DFT results

DFT (r2SCAN) predicts that Ca$_{3}$Si$_{2}$As$_{4}$ [C2/c, monoclinic] (at 600 kelvin) has a frequency at which the normalised accumulated lattice thermal conductivity reaches 50% of 53 cm^-1 and a frequency at which the normalised accumulated lattice thermal conductivity reaches 90% of 121 cm^-1.

r2SCAN+rVV10 predicts that lanthanum oxyiodide [P4/nmm, tetragonal] (at 300 kelvin) has a frequency at which the normalised accumulated lattice thermal conductivity reaches 50% of 55 cm^-1 and a frequency at which the normalised accumulated lattice thermal conductivity reaches 90% of 301 cm^-1.

r2SCAN+U gives the calcium vanadium oxide Ca$_{2}$V$_{3}$O$_{8}$ [P6$_{3}$, hexagonal] (at 300 kelvin) a frequency at which the normalised accumulated lattice thermal conductivity reaches 50% of 69 cm^-1 and a frequency at which the normalised accumulated lattice thermal conductivity reaches 90% of 172 cm^-1.

r2SCAN+U predicts that the erbium manganese oxide ErMn$_{2}$O$_{5}$ [Pbam, orthorhombic] (at 600 kelvin) has a frequency at which the normalised accumulated lattice thermal conductivity reaches 50% of 64 cm^-1 and a frequency at which the normalised accumulated lattice thermal conductivity reaches 90% of 240 cm^-1.

r2SCAN+rVV10 predicts that CrNbSe$_{4}$S [P2$_{1}$/m, monoclinic] (at 300 kelvin) has a frequency at which the normalised accumulated lattice thermal conductivity reaches 50% of 52 cm^-1 and a frequency at which the normalised accumulated lattice thermal conductivity reaches 90% of 119 cm^-1.

r2SCAN+U gives FeInF6 [R-3] (at 300 K) a frequency at which the normalised accumulated lattice thermal conductivity reaches 50% of 56 cm^-1 and a frequency at which the normalised accumulated lattice thermal conductivity reaches 90% of 169 cm^-1.

r2SCAN+U predicts that CoGaAlO4 [P41] (at 600 K) has a frequency at which the normalised accumulated lattice thermal conductivity reaches 50% of 76 cm^-1 and a frequency at which the normalised accumulated lattice thermal conductivity reaches 90% of 138 cm^-1.

DFT (r2SCAN) gives TiVN2 [P4/mmm] (at 600 K) a frequency at which the normalised accumulated lattice thermal conductivity reaches 50% of 130 cm^-1 and a frequency at which the normalised accumulated lattice thermal conductivity reaches 90% of 245 cm^-1.

DFT (r2SCAN) predicts that ordered ZnGe$_{0.5}$Si$_{0.5}$P$_{2}$ [I$\bar{4}$, tetragonal] (at 600 kelvin) has a frequency at which the normalised accumulated lattice thermal conductivity reaches 50% of 50 cm^-1 and a frequency at which the normalised accumulated lattice thermal conductivity reaches 90% of 92 cm^-1.

r2SCAN+rVV10 predicts that Sr5Sn2As6 [Pbam] (at 300 K) has a frequency at which the normalised accumulated lattice thermal conductivity reaches 50% of 40 cm^-1 and a frequency at which the normalised accumulated lattice thermal conductivity reaches 90% of 100 cm^-1.

r2SCAN+rVV10 gives the potassium praseodymium telluride KPrTe$_{4}$ [P4/nbm, tetragonal] (at 300 kelvin) a frequency at which the normalised accumulated lattice thermal conductivity reaches 50% of 32 cm^-1 and a frequency at which the normalised accumulated lattice thermal conductivity reaches 90% of 77 cm^-1.

DFT (r2SCAN) predicts that the barium lanthanum zirconium nitride BaLaZrN$_{3}$ [P2$_{1}$/m, monoclinic] (at 300 kelvin) has a frequency at which the normalised accumulated lattice thermal conductivity reaches 50% of 55 cm^-1 and a frequency at which the normalised accumulated lattice thermal conductivity reaches 90% of 262 cm^-1.